Calculations on wurtzite ZnS in P63mc with PBE yield a lowest zone-centre optic mode frequency (negative when imaginary) of 70.25 cm⁻¹, a relative permittivity εr (electronic contribution, averaged over directions) of 5.869, a n∞ (orientational average) of 2.423 and a Δn (ne − no) of 0.024. When ZnS (phase not stated) is measured, the refractive index is 2.36 (Ag-activated scintillator). When ZnS (wurtzite, P63mc) is measured, the size of the birefringence is 0.004 (single crystal, at 1400 nm). When ZnS (zincblende, F-43m) is measured, the electronic permittivity is 5.35.
With PBEsol, we obtain for Cd2MgPAs in P3m1 (uniaxial strain ∥ [11-20]: +1.2%) a lowest zone-centre optic mode frequency (negative when imaginary) of 71.46 cm⁻¹.
With PBEsol, we obtain for ZnMg5O6 in Cmmm (at p = 5 GPa) a lowest zone-centre optic mode frequency (negative when imaginary) of 176.0 cm⁻¹, a relative permittivity εr (electronic contribution, averaged over directions) of 3.456 and a n∞ (orientational average) of 1.859.
Calculations on CrMoS4 in P-6m2 (+2.4% equibiaxial strain in (0001), other strain components zero) with PBE+D3(BJ) yield a lowest zone-centre optic mode frequency (negative when imaginary) of 33.61 cm⁻¹.
With LDA, we obtain for GaAlNP in P3m1 (-2% biaxial strain in the (0001) plane) a lowest zone-centre optic mode frequency (negative when imaginary) of 117.3 cm⁻¹.
With MACE-MPA-0+D3(BJ) (machine-learned potential), we obtain for KCuH2O2 in C2 a lowest zone-centre optic mode frequency (negative when imaginary) of -72.55 cm⁻¹.
Calculations on SnHfSSe3 in P3m1 with PBE+D3(BJ) yield a lowest zone-centre optic mode frequency (negative when imaginary) of 24.82 cm⁻¹.
With Tersoff (force field), we obtain for GeSi2 in C2/m a lowest zone-centre optic mode frequency (negative when imaginary) of 152.5 cm⁻¹.